PET-OMat-S (machine-learned potential) gives Cd3Mg3S4Te2 (P3m1) (remark: without LO-TO splitting) an ω_max(Γ) of 368 cm-1.
HSE06 hybrid DFT predicts that NbZn (P21/m) (on the lattice of MoZn) has a density of states N(E) averaged over approximately E_F ± 0.2 eV of 0.453 states/eV per atom.
HSE06 hybrid DFT predicts that half-Heusler ZrNiGe (biaxially strained by +3% in the (001) plane) has a computed VBM–CBM gap of 0.54 eV.
HSE06 hybrid DFT gives ordered In0.5Ga0.5As0.5Sb0.5 (Pmn21) a computed VBM–CBM gap of 0.00 eV.
HSE06 hybrid DFT gives GaO (Imm2) (+1% uniaxial strain along [010], other dimensions held) a computed smallest valence-to-conduction band gap at the same k-point of 2.774 eV.
r2SCAN meta-GGA predicts that ordered Mg0.25Cd0.75O (Pmmm) has a cell length a of 3.240 Å, a b-axis lattice constant of 4.631 Å, a c of 6.581 Å, a ρ of 7.157 g/cm³ and an avg. NN distance r_NN of 2.256 Å.
r2SCAN meta-GGA gives LaCo2Al2B (P4/mmm) a density of states N(E) averaged over approximately E_F ± 0.2 eV of 0.440 states/eV per atom, a spin polarisation of the electronic states near the Fermi level of 19.14 % and a largest atomic spin magnetic moment of 0.809 μ_B.
r²SCAN+rVV10 predicts that IrCo7 (Fm-3m) has an average volume per atom of 11.4 Å^3/atom.
GGA-PBEsol predicts that SrGa4S7 (C2/c) has a hole effective mass (harmonic mean over directions) of 1.373 m₀, an isotropic shear modulus μ (Hill approximation) of 18.21 GPa, a Young's modulus (Voigt–Reuss–Hill average) of 47.09 GPa, a Poisson's ratio (Voigt–Reuss–Hill average) of 0.293 and a longitudinal wave speed c_L in a polycrystal of 4.274 km/s.
r²SCAN+D3(BJ) predicts that SrOF (C2/m) (remark: without LO-TO splitting) has an ω_max(Γ) of 883 cm-1.
AM05 gives ordered Mg0.5Zn0.5Se0.25Te0.75 (Cm) a ΔE_f of -0.59 eV atom⁻¹.
HSE06 hybrid DFT gives Ag2Zn3 (P-3m1) a computed VBM–CBM gap of 0.00 eV.
optB88-vdW predicts that LaNiO4 (P-1) has a magnetic moment of 0.17 μB/atom.
AM05 gives CaRhO6Br (P312) a wavenumber of the lowest-lying optical phonon at the Brillouin zone centre (negative if imaginary) of 172.8 cm-1.
EAM (force field) predicts that Fe2Co (Cmmm) has an average volume per atom of 11.5 Å^3/atom.
HSE06 hybrid DFT predicts that YMo5 (P4/mmm) has a ΔE_f of 0.23 eV atom⁻¹.
vdW-DF-cx predicts that RbBrF2 (R-3m) (remark: without LO-TO splitting) has an ω_max(Γ) of 457 cm-1.
GFN1-xTB (tight binding) predicts that B7NAs6 (I-4m2) has an average electron effective mass of 0.31 m₀.
r2SCAN meta-GGA predicts that Pb2SnSTe2 (P3m1) (remark: without LO-TO splitting) has an ω_max(Γ) of 178 cm-1.
GGA-PBEsol predicts that CdGdPtGe2 (F222) has a cell length a of 5.900 Å, a b-axis lattice constant of 5.920 Å, a c of 10.97 Å, a ρ of 10.57 g/cm³, an avg. NN distance r_NN of 2.637 Å and an average distance d_avg from Pt to the 4 nearest atoms of 2.596 Å.
sX-LDA gives YSeI (Pmmn) a computed smallest valence-to-conduction band gap at the same k-point of 2.661 eV.
DFT-LDA gives magnesium tungstate (P21/c) a computed VBM–CBM gap of 5.08 eV. In experiments on MgWO4 (wolframite, P2/c), the band gap is 4.06 eV (direct, optical absorption).
optB86b-vdW predicts that Sr2La2O2S3 (C2/m) (remark: doubtful: it includes the strain energy of another functional's geometry) has a ΔE_f of -2.75 eV atom⁻¹.
r2SCAN meta-GGA gives calcium magnesium silicide (P63mc) a ΔE_f of -0.42 eV atom⁻¹.